Formula; Case; Method; Remark; Result
Mo solute atom at the [1-10]-axis Σ3 symmetric tilt CSL boundary on the (111) plane of bcc W; area per solute atom of 0.70 nm²; RPBE; only its sign in r2SCAN was checked against measurements; Rice-Wang change in the work of separation per solute atom (negative if embrittling) (solute at its most stable site on either fracture surface) -0.29 eV
amorphous In-Zn mixed oxide with a molar In-to-Zn ratio of 5:1; "O atom (of a hydroxyl; neighbours Zn at 1.91 Å (which has 5 O), In at 2.10 Å (5 O); H at 1.005 Å; 1.0 Å from the defect) at interstitial H (charge -1; as a hydroxyl; nearest metals Zn at 2.3 Å, Zn at 2.6 Å, In at 2.7 Å, In at 2.7 Å and In at 3.0 Å)"; HSE06 ΔSCF on r2SCAN geometries; "a learned potential made the glass; it may ionize in a larger cell; metals trap two of the electrons, and in HSE06 such forms are almost never as stable as charge +1; includes a lasting rearrangement of the glass; without the cell's charged background, about 0.2 eV higher per unit of positive charge"; core-level O 1s binding-energy shift (relative to its element's mean in the defect-free film) 0.89 eV
Si-site vacancy in the interface region of Al2O3 on a 4H-SiC(0001) substrate; Si-face 4H-SiC (0001) with Al2O3, interface 1, site 0.8 Å inside the 4H-SiC bonded to 3 C atoms and 1 O atoms; r2SCAN meta-GGA; "one site in one model; a metastable level in HSE06; the defect moves or rebonds away from this site; includes a wider rearrangement of the stack; not converged with the cell's size; the same calculation in HSE06 missed its lab check"; transition level above valence band of 4H-SiC (-2/-3) 0.48 eV
perovskite SrTiO3 with 4 Ca for Sr and 4 Zr for Ti in 8 formula units; one quasi-random cell, stress-free, space group P1, pseudocubic axes a ≤ b ≤ c; GGA-PBEsol; "the same calculation in r2SCAN+rVV10 missed its lab check; the perovskite cell's tilts and polarity may come from its cation order; the cell is polar, so this may be a frozen ferroelectric's response; omits the quantum motion that keeps real SrTiO3 non-polar"; "soft-mode frequency along a 86 cm-1; soft-mode frequency along b 101 cm-1; soft-mode frequency along c 101 cm-1; soft-mode share of the ionic permittivity along a 0.17; soft-mode share of the ionic permittivity along b 0.15; soft-mode share of the ionic permittivity along c 0.15"